{"compound": "Ca3TaO4", "space_group": "Pm-3m", "system": "on the lattice of Ca3VO4", "method": "PW91+U", "calculated electronic band gap [eV]": 0.00}
{"compound": "Ge₇Si", "space_group": "Pmm2, #25", "system": "under biaxial strain of +3% in the (100) plane, other dimensions fixed", "method": "HSE", "calculated E_g (direct) [eV]": 0.334}
{"compound": "Y2Mg3Cd5", "space_group": "Amm2", "method": "PET-OMat-S (machine-learned potential)", "mean atomic volume [Å^3/atom]": 24.8}
{"compound": "MnCoPd6", "space_group": "P4/mmm", "method": "r²SCAN", "heat of formation [eV/atom]": -0.19}